DFT results

We ran PBEsol on HSE06 geometries on La_Al-Si_Al in corundum (Al2O3) (charge 0, spin 1/2, about C1 symmetry, nucleus: O with 1 Si at 1.72 Å and 3 Al at 1.92 to 2.09 Å, 1.72 Å from the atom with the most spin) (remark: this charge is never the stable one) and found that its a_iso(¹⁷O) is -69.0 MHz, its A_dip(¹⁷O) (A∥ = A_iso + 2A_dip) is -6.20 MHz and its Voronoi spin population of the atom is 0.041 electrons.
We ran hybrid DFT (HSE06) on Pd on Hf's site in monoclinic HfO2 (P21/c) (charge -1, spin 1/2, about C1 symmetry, nucleus: O with 3 Hf at 2.14 to 2.29 Å and 1 Pd at 2.19 Å, 2.19 Å from the atom with the most spin) and found that its a_iso(¹⁷O) is -11.6 MHz, its A_dip(¹⁷O) (A∥ = A_iso + 2A_dip) is -2.48 MHz, its electric quadrupole interaction constant eQV_zz/h of O-17 is -3.26 MHz, its electric field gradient asymmetry parameter is 0.14, its Voronoi spin population of the atom is 0.011 electrons and its PAW-sphere s spin population of the atom is 0.001 electrons.
We ran r²SCAN on HSE06 geometries on Cl_O-V_O in monoclinic ZrO2 (P21/c) (charge 0, spin 1/2, on the O site with 3 Zr at a mean 2.09 Å and the O site with 3 Zr at a mean 2.09 Å, about C1 symmetry, nucleus: O with 4 Zr at 2.14 to 2.27 Å, 3.78 Å from the atom with the most spin) (remark: in a test radical the isotropic part was over 25% off the all-electron value) and found that its a_iso(¹⁷O) is -3.55 MHz and its A_dip(¹⁷O) (A∥ = A_iso + 2A_dip) is -2.45 MHz.
When the point defect Ir_Ti in tetragonal SrTiO3 (I4/mcm) (charge +1, spin 1, about C1 symmetry, nucleus: O with 1 Ir at 1.89 Å, 1 Ti at 2.11 Å and 3 Sr at 2.68 to 2.79 Å, 1.89 Å from the atom with the most spin) is calculated with PBEsol on HSE06 geometries (remark: some of the distortion may be the host's own), the a_iso(¹⁷O) is -3.42 MHz, the A_dip(¹⁷O) (A∥ = A_iso + 2A_dip) is 10.0 MHz, the electric quadrupole interaction constant eQV_zz/h of O-17 is -3.57 MHz and the Voronoi spin population of the atom is 0.266 electrons.
When N_O-V_Y in C-type Y2O3 (charge +1, spin 1/2, on the Y site with 6 O at a mean 2.28 Å, about C1 symmetry, nucleus: O with 4 Y at 2.23 to 2.33 Å, 3.14 Å from the atom with the most spin) is calculated with DD-PBE0 on HSE06 geometries, the a_iso(¹⁷O) is -1.91 MHz, the A_dip(¹⁷O) (A∥ = A_iso + 2A_dip) is -1.13 MHz, the electric quadrupole interaction constant eQV_zz/h of O-17 is -0.64 MHz and the Voronoi spin population of the atom is 0.006 electrons.
We ran PBEsol on HSE06 geometries on F_O-S_O in quartz (SiO2) (P3221) (charge 0, spin 1/2, about C1 symmetry, nucleus: O with 2 Si at 1.62 to 1.64 Å, 1.64 Å from the atom with the most spin) (remark: this charge is never the stable one) and found that its a_iso(¹⁷O) is -34.7 MHz, its A_dip(¹⁷O) (A∥ = A_iso + 2A_dip) is -10.4 MHz, its electric quadrupole interaction constant eQV_zz/h of O-17 is -4.44 MHz and its Voronoi spin population of the atom is 0.066 electrons.
When Be_Ga-Si_Ga in monoclinic Ga2O3 (charge +1, spin 1/2, on the Ga site with 4 O at a mean 1.84 Å and the Ga site with 4 O at a mean 1.84 Å, about Cs symmetry, nucleus: O with 1 Be at 2.04 Å and 2 Ga at 2.06 Å, with the most spin) is calculated with PBEsol on HSE06 geometries, the a_iso(¹⁷O) is -26.1 MHz, the A_dip(¹⁷O) (A∥ = A_iso + 2A_dip) is -96.0 MHz, the electric quadrupole interaction constant eQV_zz/h of O-17 is -8.53 MHz and the Voronoi spin population of the atom is 0.664 electrons.
When F on O's site next to Sr on Hf's site in HfZrO4 (Pc) (polar orthorhombic phase, Hf and Zr in alternate (001) planes, charge 0, spin 1/2, on the O site with 2 Hf and 1 Zr at a mean 2.11 Å, about C1 symmetry, nucleus: O with 2 Hf at 2.12 to 2.19 Å, 1 O at 2.26 Å and 1 Zr at 2.26 Å, with the most spin) is calculated with r²SCAN on HSE06 geometries (remark: this charge is never the stable one; the defect's images may have set the spin's place; in a test radical the isotropic part was over 25% off the all-electron value), the a_iso(¹⁷O) is -81.2 MHz and the A_dip(¹⁷O) (A∥ = A_iso + 2A_dip) is -77.5 MHz.
When B_Si-Si_Hf in HfSiO4 (I41/amd) (charge -2, spin 1/2, about Cs symmetry, nucleus: O with 1 B at 1.54 Å, 1 Si at 1.75 Å and 1 Hf at 2.20 Å, 1.75 Å from the atom with the most spin, mean of 2 alike) is calculated with r²SCAN on HSE06 geometries (remark: in a test radical the isotropic part was over 25% off the all-electron value), the a_iso(¹⁷O) is -15.3 MHz and the A_dip(¹⁷O) (A∥ = A_iso + 2A_dip) is -5.42 MHz.
When Cu_Zn-Sn_Zn in wurtzite ZnO (charge +2, spin 1/2, about C1 symmetry, nucleus: O with 1 Cu at 1.91 Å and 3 Zn at 1.97 to 2.00 Å, 1.91 Å from the atom with the most spin) is calculated with DD-PBE0 on HSE06 geometries, the a_iso(¹⁷O) is -37.0 MHz, the A_dip(¹⁷O) (A∥ = A_iso + 2A_dip) is -16.4 MHz, the electric quadrupole interaction constant eQV_zz/h of O-17 is -2.06 MHz and the Voronoi spin population of the atom is 0.092 electrons.
When V_O-V_O in ZrSiO4 (I41/amd) (charge +1, spin 1/2, about C2v symmetry, nucleus: O with 1 Si at 1.65 Å and 2 Zr at 2.15 to 2.29 Å, 1.65 Å from the atom with the most spin, mean of 2 alike) is calculated with DD-PBE0 on HSE06 geometries, the a_iso(¹⁷O) is -2.03 MHz, the A_dip(¹⁷O) (A∥ = A_iso + 2A_dip) is -4.64 MHz, the electric quadrupole interaction constant eQV_zz/h of O-17 is -2.59 MHz and the Voronoi spin population of the atom is 0.028 electrons.
We ran PBEsol on HSE06 geometries on Mg_In-Si_In in c-In2O3 (charge +1, spin 1/2, on the In site with 6 O at a mean 2.18 Å and the In site with 6 O at a mean 2.19 Å, about C1 symmetry, nucleus: O with 4 In at 2.13 to 2.23 Å, 2.67 Å from the atom with the most spin) (remark: a lower, rearranged state exists) and found that its a_iso(¹⁷O) is -1.61 MHz, its A_dip(¹⁷O) (A∥ = A_iso + 2A_dip) is -12.2 MHz, its electric quadrupole interaction constant eQV_zz/h of O-17 is 0.00 MHz and its Voronoi spin population of the atom is 0.073 electrons.